First-principles data

## ordered Zr₀.₅Ti₀.₅O₂ (space group Pmn2₁)
SevenNet-l3i5 (machine-learned potential) results
volume per atom: 19 Å^3/atom

## SnSi4GeC6 (space group Cm)
GFN1-xTB (tight binding) results
volume per atom: 12 Å^3/atom

## Al2 Au1 Cu1 (space group P2₁/m)
PBEsol results
volume per atom: 15 Å^3/atom

## S1 Se5 Sn3 (space group P31m)
LDA results
volume per atom: 24 Å^3/atom